First-principles data

| compound | symmetry | system | theory | remark | result |
|---|---|---|---|---|---|
| HfTa2Mo2WC6 | No. 6 | - | SCAN | - | electronic density of states near the Fermi level (within about 0.4 eV) 0.372 states/eV per atom |
| ZrNbN2 | No. 51 | O dopant on a N site (O_{N}) (next to 2 Nb and 4 Zr), 6.25% O substitution | DFT-PBEsol | - | electronic density of states near the Fermi level (within about 0.4 eV) 0.382 states/eV per atom |
| AgAl5 | No. 12 | Ga dopant on an Al site (Ga_{Al}) (next to 2 Ag and 10 Al), substitution level 1/30 | DFT-PBEsol | - | electronic density of states near the Fermi level (within about 0.4 eV) 0.356 states/eV per atom |
| NbWMo2S8 | No. 1 | neutral vacant S site (Va_{S}) (site 3 of 8), supercell size: 24 atoms | r2SCAN+D3(BJ) | - | electronic density of states near the Fermi level (within about 0.4 eV) 0.273 states/eV per atom |
| GeSi3C3Sn | No. 8 | neutral vacant Ge site (Va_{Ge}), supercell size: 32 atoms | DFT-r2SCAN | - | electronic density of states near the Fermi level (within about 0.4 eV) 0.098 states/eV per atom |
| La2H5 | No. 141 | F dopant on a H site (F_{H}) (14-fold site), 10% F substitution | DFT-PBE | - | electronic density of states near the Fermi level (within about 0.4 eV) 0.181 states/eV per atom |
| Mo2V2SeTe7 | No. 156 | - | rVV10 | - | electronic density of states near the Fermi level (within about 0.4 eV) 0.398 states/eV per atom; DOS spin polarization near EF -9.95 %; highest spin moment of any atom 0.950 Bohr magnetons |
| TaNb2N3 | No. 187 | neutral O interstitial (O_{i}), 24-atom simulation cell, +1.5% equibiaxial strain parallel to (0001) | DFT-PBEsol | - | electronic density of states near the Fermi level (within about 0.4 eV) 0.073 states/eV per atom |
| HfTa3C4 | No. 221 | P dopant on a C site (P_{C}) (next to 2 Hf and 4 Ta), substitution level 1/16 | r2SCAN+D3(BJ)-ATM | - | electronic density of states near the Fermi level (within about 0.4 eV) 0.298 states/eV per atom |
| TiTaMo2 | No. 225 | Hf dopant on a Ti site (Hf_{Ti}), substitution level 1/8 | DFT (LDA) | - | electronic density of states near the Fermi level (within about 0.4 eV) 1.071 states/eV per atom |
| FeSb3 skutterudite | - | Ni dopant on a Fe site (Ni_{Fe}), substitution level 1/8 | DFT-PBEsol | doubtful | electronic density of states near the Fermi level (within about 0.4 eV) 0.640 states/eV per atom; DOS spin polarization near EF -52.76 %; net spin magnetic moment per cell 5.331 Bohr magnetons |
| LiYGa4 | No. 187 | - | AM05 | - | electronic density of states near the Fermi level (within about 0.4 eV) 0.127 states/eV per atom |
| LaIn3 | No. 221 | - | DFT-r2SCAN | - | electronic density of states near the Fermi level (within about 0.4 eV) 0.408 states/eV per atom |
| PtCuAl4 | No. 97 | Sn dopant on an Al site (Sn_{Al}), substitution level 1/16 | r2SCAN+rVV10 | - | electronic density of states near the Fermi level (within about 0.4 eV) 0.329 states/eV per atom |
| T2-V5B2Si | - | Nb dopant on a vanadium site (Nb_{V}) (14-fold site), 10% Nb substitution | DFT (LDA) | - | electronic density of states near the Fermi level (within about 0.4 eV) 0.519 states/eV per atom |
| TiNbAl6 | No. 12 | Ge dopant on an Al site (Ge_{Al}) (next to 8 Al, 1 Nb and 3 Ti), substitution level 1/18 | DFT-PBEsol | - | electronic density of states near the Fermi level (within about 0.4 eV) 0.276 states/eV per atom |